Computed values

formula  system  functional  remark  result
zinc and germanium co-doped AlN, rocksalt phase, at 12.5% and 12.5% of the cation sites, respectively  stress-free, one quasi-random Al36Zn6Ge6N48 cell  r2SCAN+rVV10  -  mean Bader charge of Al 2.54 e; mean Bader charge of Ge 2.18 e; mean Bader charge of Zn 1.22 e; mean Bader charge of N -2.33 e
aqueous oxidation of the Ge-Si bond of Ge(OH)-Si at a corner of a ten-atom cage cut from silicon and capped with H, as on a (111) face, with Si elsewhere (a cluster model of SiGe) by HO2⁻  3 further explicit waters, etchant at 1 mol/L, multistep oxidation  ωB97M-V/SMD//B3LYP-D4  this method missed its lab check  Gibbs energy of the reactant complex relative to the separated reactants (25 °C) 8.4 kJ/mol; Gibbs energy of the first transition state relative to the separated reactants (Si-O forms, 25 °C) 29.5 kJ/mol; Gibbs energy of the intermediate relative to the separated reactants (with the bond whole, 25 °C) -4.0 kJ/mol; Gibbs energy of the second transition state relative to the separated reactants (Ge-O forms, Ge-Si breaks and O-O breaks, 25 °C) 26.5 kJ/mol; Gibbs energy of the product complex relative to the separated reactants (25 °C) -416.3 kJ/mol
regular Si-O bond near the interface of nitrided SiO2 on Si(001)  0.9 Å into the amorphous SiO2 from interface 1, total charge 0, reaction: among the atoms of Si-O + H2O, a step that breaks O-H and forms Si-O and O-H  HSE06  one path at one site in one model; a more direct path may be much lower; a higher saddle may be missing; not checked against measurements  energy of the transition state relative to the neutral site alone and H2O in the gas 2.09 eV
(0001) surface of β-Si3N4 bearing 6.0 NH2 and 6.0 NH per square nanometer  band of the antisymmetric C-H stretch of CH3 bonded to N (the lower in wavenumber of 2 such; 2 modes per cell) at the reacting site after the step N-H* + Mo(NtBu)2(NMe2)2 → N-Mo(NtBu)2(NMe2)* + HNMe2, 1.5 nm² cell  r2SCAN+rVV10  the product may have lower forms  mean length of the stretching bonds 1.100 Å; Cartesian force constant between the bond's two atoms (along the bond) 27.7 eV/Å²
reaction Ru(dmbd)(CO)3* → Ru(dmbd)(CO)2* + CO* on Ru(10-15) precovered with 11.8 H per nm²  1.69 nm² cell, dmbd: 2,3-dimethylbutadiene  RPBE//rev-vdW-DF2  the clean surface was searched harder than the layer; it binds differently on the clean surface  energy of the transition state less that on the clean surface, both relative to the gas 2.22 eV
In2O3 (Ia-3) with Te on 3.12% of the In sites (9.5×10²⁰ cm⁻³)  periodic array of neutral dopants, site beside 6 O, at the undoped r2SCAN lattice, site symmetry 3, no spin-orbit coupling  LAK on r2SCAN geometries  not checked against measurements; another form is close in energy, and other methods may prefer it  Fermi level above the conduction band edge (undoped host with as many electrons in jellium) 1.174 eV
metathesis reaction GeCl4 + Ga(CH3)3 → GeCl3CH3 + Ga(CH3)2Cl in the gas phase  -  ωB97X-D3(BJ)  -  activation entropy at 298 K and 1 bar (from separated reactants, singlet path) -181.5 J/(mol K); zero-point contribution to the activation enthalpy (from separated reactants, singlet path) 8.1 kJ/mol
GaN (10-10) slab with every top Ga bonded to one OH and every top N to one H, plus 6.1 adsorbed HF per nm²  0.99 nm² cell  r2SCAN+rVV10  a rebuilt layer, which a real surface needn't reach  number of broken back bonds in the cell 4
Si etch reaction in which OH⁻(aq) accompanied by N(CH3)4⁺(aq) cleaves the Si-Si bond of the model cluster SiH(SiH3)(OH)-SiH3  3 further explicit waters, etchant at 1 mol/L, its parts already together, associative path  LC-ωPBE-D3(BJ)/SMD//B3LYP-D4  this method missed its lab check; the change with temperature is unreliable  log10 of the Eyring rate per bond in s⁻¹ (80 °C, 1 mol/L of preassociated etchant) 4.9
amorphous In-Ga-Zn oxide (In:Ga:Zn = 4:1:1)  In atom (bonded to 5 O; 3.46 Å from the defect) at an O vacancy (charge 0; the missing O was bonded to 4 In; nearest metals In at 1.8 Å, In at 2.1 Å, In at 2.2 Å, In at 2.8 Å and In at 3.5 Å)  HSE06 on r2SCAN geometries  such values missed their lab check, which had only other elements; a learned potential made the glass; includes a lasting rearrangement of the glass  quadrupole coupling C_Q of ¹¹⁵In 328 MHz
hydroxylated wurtzite ZnO(10-10) with 3.0 terminal OH, 3.0 bridging OH and 3.0 H2O per nm²  O atom (in ClMoO2; bonded to Mo; one of 2 alike) of reacted MoO2Cl2 (split into ClHMoO3 (with OH from the slab, with no bond to the surface) and Cl (on Zn)), coverage 0.75 per nm²  HSE06 ΔSCF on r2SCAN+rVV10 geometries  its lab check passed, but had no case like this; other products may be lower; less sure, as electrons probably drifted into a level that the hole pulls down  core-level O 1s binding energy (from the vacuum level of the adsorbate-free surface, calibrated to one measured line) 536.30 eV; core-level O 1s binding-energy shift (relative to the substrate's own line) 1.35 eV
3C-SiC  gallium incorporated on the carbon sublattice (Ga_{C}), charge +1, 2 unpaired electrons  HSE06 (partly with r2SCAN force constants) + T-matrix  not checked against measurements; the defect's scattering is probably a little low; a charged defect's resonance can depend on the cell's size; leaves out scattering by the defect's spin or reorientation; rough, as its electronic state depends on the k-points  lowest resonant phonon-scattering frequency (sharp or broad, from the scattering phase shifts) 4.0 THz
reaction AlH3(N(CH3)3)* → AlH2(N(CH3)3)* + H* on Al/Ni-terminated NiAl(110) precovered with 3.0 Me-amd per nm²  1.64 nm² cell, Me-amd: N,N'-dimethylacetamidinate  r2SCAN+rVV10//rev-vdW-DF2  the same calculation in rev-vdW-DF2 missed its lab check on clean surfaces' barriers; getting through the layer probably has a higher barrier; it binds differently on the clean surface; the clean surface's cell may differ in width; the top lies below the separated reactants or products  energy of the transition state less that on the clean surface, both relative to the gas 1.39 eV
diffusion of the pair of substitutional S and a vacancy on Si sites along the coincidence interface of tetragonal WSi2(110) with N-terminated TiN(111)  matched at 4:9 surface cells, rotated by 0.2°, TiN strained by 1.2% and 0.4%  RPBE  the same calculation in r2SCAN missed its lab check; an idealized interface  migration barrier (along [-111]) 2.14 eV; migration barrier (in the plane, perpendicular to [-111]) 2.14 eV; migration barrier in the easiest direction minus the bulk's 0.97 eV; migration barrier in the easiest direction minus the bulk's, plus the segregation energy -0.57 eV
amorphous In-Ga-Zn-O (In:Ga:Zn = 10:1:1)  O atom (neighbours In at 2.06 Å (which has 5 O), In at 2.09 Å (6 O), In at 2.09 Å (6 O); 2.95 Å from the defect) at an O vacancy (charge 0; the missing O was bonded to 4 In; nearest metals In at 1.7 Å, In at 2.0 Å, In at 2.5 Å, In at 2.9 Å and Zn at 3.7 Å)  r2SCAN ΔSCF  not checked against measurements; a learned potential made the glass  core-level O 1s binding-energy shift (relative to its element's mean in the defect-free film) 0.01 eV
interstitial O near the interface of orthorhombic Hf0.5Zr0.5O2(100) on amorphous SiO2  3.0 Å into the orthorhombic Hf0.5Zr0.5O2 from interface 2, bonded to 1 Hf + 2 Zr at charge +1, bonded to 1 Hf + 2 Zr at charge -2  HISS  one site in one model; includes a wider rearrangement of the stack; the defect moves or rebonds away from this site; its depth differs with its charge; the same calculation in HSE06 missed its lab check  effective correlation energy U (charge 0) 1.85 eV